Calculated properties

1. a-Si0.78Zr0.22OxNy (N/(N+O) = 0.35): r2SCAN with HSE06's shift (remark: a learned potential made the glass) calculated optical band gap E_g from the Tauc plot 3.86 eV, RI at 633 nm 1.846
2. a-Ge27Se50Te23: DFT (r2SCAN) (remark: a learned potential made the glass) static relative permittivity ε_r 11.3
3. a-Ge20S46Te34: r2SCAN with HSE06's shift (remark: a learned potential made the glass; this method failed a lab check: Tauc gap, between like materials) calculated optical band gap E_g from the Tauc plot 1.01 eV
4. a-Si0.67B0.19Al0.08Ca0.06OxNy (N/(N+O) = 0.55): DFT (r2SCAN) (remark: a learned potential made the glass) static relative permittivity ε_r 7.08
5. a-As40Ga10Se32.5Te17.5: hybrid DFT (HSE06) (remark: a learned potential made the glass) calculated E_g excluding tail states 1.72 eV
6. a-Ti0.37La0.36Hf0.27O1.82: r2SCAN with HSE06's shift (remark: a learned potential made the glass) calculated optical band gap E_g from the Tauc plot 4.45 eV, RI at 633 nm 2.148
7. a-B–N–H (40 at.% B, 14 at.% N and 46 at.% H, 1.917 g/cm3): DFT (r2SCAN) (remark: a learned potential made the glass) static relative permittivity ε_r 6.00
8. a-Sn0.35Ge0.3W0.2Zn0.15O2.05: DFT (r2SCAN) (remark: a learned potential made the glass) static relative permittivity ε_r 11.0
9. amorphous Ge36Si19S45: hybrid DFT (HSE06) (remark: a learned potential made the glass) calculated E_g excluding tail states 2.14 eV
10. a-Ta0.75Ti0.25O2.375: r2SCAN with HSE06's shift (remark: a learned potential made the glass) calculated optical band gap E_g from the Tauc plot 4.36 eV, RI at 633 nm 2.172
11. a-Ge47Sb13Se40: r2SCAN with HSE06's shift (remark: a learned potential made the glass) RI at 1550 nm 4.130
12. amorphous Si50Ca29B21 oxynitride with 13% N: DFT (r2SCAN) (remark: a learned potential made the glass) static relative permittivity ε_r 7.18